1. cubic perovskite ZrSrO₃: PBE0@PBE calculated smallest valence-to-conduction band gap at the same k-point 6.269 eV
2. CoFeB₂ in #11, +4.5% axial strain along [001] at fixed cross-section: PBEsol mean density of states in a window of roughly ±0.2 eV centred on EF 0.668 states/eV per atom, spin polarisation of the electronic states near the Fermi level -66.08 %, maximum local spin moment 1.142 μ_B, uniaxial stress (tension positive) 16.45 GPa
3. PbZnCd in #187, external pressure of 8 GPa: LDA mean density of states in a window of roughly ±0.2 eV centred on EF 0.363 states/eV per atom
4. Sn₂V₂S₇Se in #156: PET-OMat-S+D3(BJ) (machine-learned potential) ΔEf -0.64 eV/atom